| Formula | Space group | Case | Functional | Result |
|---|---|---|---|---|
| Y2ZnIn | Fm-3m | (110) surface, 5.1 Å film | r²SCAN | average nearest-neighbour interatomic distance 3.049 Å; distance between the top and bottom atomic planes of the slab 2.798 Å; shortest interatomic distance 3.000 Å |
| Hf6GaBi2 (10-10) | P-62m | 13.1 Å film | HSE06 | density of states within about 0.2 eV of the Fermi energy 0.622 states/eV per atom |
| Al3As2Sb (100) | Pmn21 | 12.4 Å film | LDA | IP 5.3 eV |
| In6P2As3Sb (110) | P2/m | 3.4 Å film | LDA | IP 4.8 eV |